Calculated properties

DFT (r2SCAN) gives a (0001) slab of N2OsRe4Ti (space group R-3m) a surface energy of 2.33 J m⁻².

r2SCAN+rVV10 gives a (100) slab of Au3BiIn (space group P2_1/c) a surface energy of 0.41 J m⁻².

r2SCAN+rVV10 gives a (100) slab of rock-salt SeYb a surface energy of 0.71 J m⁻².

DFT (PBE) gives a (010) slab of AcB2Ir2 (space group Fddd) a surface energy of 1.30 J m⁻².

DFT (r2SCAN) predicts that a (001) slab of Ce2N2Pb (space group I4/mmm) has a surface energy of 0.86 J m⁻².

r2SCAN+rVV10 gives a (011) slab of LiO3Pa (space group Immm) a surface energy of 0.62 J m⁻².

DFT (PBE) gives a (100) slab of B19 PtV a surface energy of 2.12 J m⁻².

DFT (r2SCAN) gives a (213) slab of tetragonal H2Hf a surface energy of 1.61 J m⁻².

DFT (r2SCAN) predicts that a (010) slab of Be4Zr3 (space group Immm) has a surface energy of 1.49 J m⁻².

DFT (r2SCAN) gives a (110) slab of L21 InPd2Zr a surface energy of 1.43 J m⁻².

r2SCAN+rVV10 gives a (10-11) slab of Ir3Si2Th (space group P6/mmm) a surface energy of 2.09 J m⁻².

r2SCAN+rVV10 predicts that a (0001) slab of Ag2Cl6Zr (space group P-31m) has a surface energy of 0.10 J m⁻².

DFT (PBE) gives a (11-21) slab of AlB2-type Si2Y a surface energy of 0.69 J m⁻².

DFT (PBE) gives a (114) slab of As2CaNi2 (space group I4/mmm) (spin-restricted) a surface energy of 0.77 J m⁻².

DFT (PBE) gives the (100) surface of PdCd (space group P4/mmm) a surface energy of 1.10 J m⁻².

r2SCAN+rVV10 gives a (210) slab of CsCl-type LiPd a surface energy of 1.40 J m⁻².

r2SCAN+rVV10 predicts that a (2-1-16) slab of AgS6TaTi2 (space group R-3) has a surface energy of 0.49 J m⁻².

r2SCAN+rVV10 gives the (101) surface of YThH4 (space group P4/mmm) a surface energy of 1.20 J m⁻².

r2SCAN+rVV10 predicts that a (10-11) slab of H2Mo (space group P6_3mc) has a surface energy of 1.51 J m⁻².

r2SCAN+rVV10 gives a (110) slab of Al4Hf3S12 (space group C2/m) a surface energy of 0.82 J m⁻².

r2SCAN+rVV10 gives a (010) slab of KP3Si3 (space group Pmn2_1) a surface energy of 0.44 J m⁻².

DFT (PBE) predicts that a (103) slab of Pt2Re (space group I4/mmm) has a surface energy of 1.91 J m⁻².

r2SCAN+rVV10 gives a (001) slab of AcAlN2 (space group P2_1/c) a surface energy of 1.40 J m⁻².

r2SCAN+rVV10 gives a (010) slab of HfIr2La (space group Cmcm) a surface energy of 0.90 J m⁻².